Task: estimate the DFT (r2SCAN) result for orthorhombic TiMo in No. 74.
Answer: plasma frequency 5.07 eV, vF,rms 3.78 ×10⁵ m/s, ρ·λ 7.72 ×10⁻¹⁶ Ω m², lowest plasma frequency ωp 4.07 eV, maximum plasma energy ħω_p 6.37 eV and figure of merit ρλ along the optimal transport axis 4.99 ×10⁻¹⁶ Ω m²